First-principles data

c-Si, lithium-vacancy pair (Li_i–V_Si), charge +1, spin 1, about Cs symmetry, nucleus: Si with 3 Si at 2.32 to 2.36 Å and 1 Li at 2.54 Å, 4.26 Å from the atom with the most spin / HSE06 (remark: the isotropic part lacks core polarization) / ²⁹Si HFC A_xx (principal value of smallest magnitude): -28.6 MHz / middle principal silicon-29 HFC value by magnitude: -29.3 MHz / largest-magnitude principal value of the ²⁹Si hyperfine tensor: -97.2 MHz